strontium nitride chloride (No. 166) was studied in r²SCAN+rVV10, where its net magnetic moment μ equals 0.00 μB per atom. Within r²SCAN, GaNi$_{2}$Co$_{2}$FeMnGe (No. 115) is found to have an average volume per atom of 11.9 Å3/atom. magnesium telluromolybdate (No. 18) was studied in r²SCAN+rVV10, where its K$_{0}$ equals 68 GPa. AlGaSe$_{3}$ (No. 36) was studied in G0W0@r²SCAN (with r²SCAN's spin-orbit coupling added), where its minimum vertical band gap from one-shot GW with spin-orbit coupling equals 3.07 eV and its calculated difference between the direct and fundamental band gaps (G0W0+SOC) equals 0.05 eV. murdochite (Cu$_{6}$PbO$_{8}$) was studied in r²SCAN+U, where its average volume per atom equals 13.2 Å3/atom. Within r²SCAN, KCu14Ag3 (P-3m1) is found to have a net magnetic moment μ of 0.00 μB per atom. Within r²SCAN, Al$_{4}$Ga$_{2}$O$_{9}$ (No. 12) is found to have a net magnetic moment μ of 0.00 μB per atom. BaMg30B42 (P-62m) was studied in r²SCAN, where its average volume per atom equals 12.2 Å3/atom. NbNaSiSb (001) (No. 129) was studied in r²SCAN+rVV10, where its vacuum work function equals 2.66 eV. AlCa$_{3}$NaAs$_{2}$Se$_{2}$ (No. 10) was studied in r²SCAN+rVV10, harmonic, where its lowest zone-center optical phonon frequency from r2SCAN (imaginary modes shown as negative) equals 63 cm⁻¹, its r2SCAN wavenumber of the highest optical mode at Γ excluding the non-analytical term equals 363 cm⁻¹, its r2SCAN frequency of the softest cell-doubling mode (imaginary shown as negative) equals 36 cm⁻¹, its r2SCAN imaginary soft-mode frequency (most negative value, 0 if none) equals 0 cm⁻¹, its max. phonon freq. (r2SCAN) equals 370 cm⁻¹ and its centre of gravity of the r²SCAN vibrational density of states equals 172 cm⁻¹. Ag$_{2}$GeSe$_{2}$S (No. 36) was studied in r²SCAN+rVV10, where its calculated VBM–CBM gap equals 0.47 eV. potassium metaantimonate (No. 221) was studied in HSE06, where its calculated E$_{g}$^dir equals 1.67 eV and its calculated E$_{gap}$ with SO coupling equals 0.67 eV.